DFT results

Calculations on 3C-SiC:Ti (F-43m, [Ti] = 3.0×10²¹ cm⁻³, 6.25% of C sites) (neutral dopants in a periodic supercell, lattice constants fixed at the undoped r2SCAN values, 3m site symmetry, without SOC) with TASK on r2SCAN geometries (remark: not checked against measurements; the valence band edge is ill-defined) yield a calculated band centre of the second-lowest impurity band in the band gap above the VBM of 1.27 eV, a calculated onset of the second-lowest impurity band in the band gap above the VBM of 1.11 eV, a calculated top of the second-lowest impurity-state band lying in the gap relative to the valence band maximum of 1.47 eV, a fractional occupancy of the second-lowest impurity band within the band gap of 100 %, a Ti site projection of the second-lowest in-gap defect band of 47 % and a Ti-neighbor fraction of the second-lowest IB in the gap of 21 %. With TASK on r2SCAN geometries, we obtain for SnO2 (P42/mnm) with Se on 3.12% of the O sites (1.7×10²¹ cm⁻³) (periodic array of neutral dopants, at the undoped r2SCAN lattice, site symmetry m, no spin-orbit coupling) (remark: not checked against measurements; another form is close in energy, and other methods may prefer it) a calculated band centre of the second-lowest impurity band in the band gap above the VBM of 0.82 eV, a calculated onset of the second-lowest impurity band in the band gap above the VBM of 0.78 eV, a calculated top of the second-lowest impurity-state band lying in the gap relative to the valence band maximum of 0.85 eV, a fractional occupancy of the second-lowest impurity band within the band gap of 100 %, a Se site projection of the second-lowest in-gap defect band of 46 % and a Se-neighbor fraction of the second-lowest IB in the gap of 5 %.